crystal  space group  system  functional  remark  result
wurtzite GaN  P63mc  vacancy of Ga next to a vacancy of N, charge +1, spin 1/2, about C1 symmetry, nucleus: Ga with 4 N at 1.93 to 1.95 Å, 1.93 Å from the atom with the most spin  r²SCAN on HSE06 geometries  -  quadrupole coupling eQVzz/h of ⁶⁹Ga 7.54 MHz; net spin on the atom (in its Voronoi cell) -0.003 electrons
monoclinic Ga₂O₃  -  vacancy–vacancy complex (V_Ga–V_O), charge 0, spin 1/2, on the Ga site with 4 O at a mean 1.84 Å and the O site with 3 Ga at a mean 1.91 Å, about Cs symmetry, nucleus: Ga with 6 O at 1.91 to 2.14 Å, 1.98 Å from the atom with the most spin, mean of 2 alike  HSE  -  quadrupole coupling eQVzz/h of ⁶⁹Ga 14.3 MHz; field-gradient asymmetry η 0.05; net spin on the atom (in its Voronoi cell) -0.007 electrons; net s spin on the atom (in its PAW sphere) -0.005 electrons; net p spin on the atom (in its PAW sphere) -0.008 electrons; net d spin on the atom (in its PAW sphere) 0.001 electrons
InGaZnO₄  #10  Ga–O complex (Ga_Zn–Oᵢ), Ga and Zn ordered in rows, charge 0, spin 1/2, about C1 symmetry, nucleus: Ga with 5 O at 1.81 to 2.18 Å, 1.81 Å from the atom with the most spin  r²SCAN on HSE06 geometries  this charge is never the stable one  quadrupole coupling eQVzz/h of ⁶⁹Ga -40.4 MHz; net spin on the atom (in its Voronoi cell) -0.007 electrons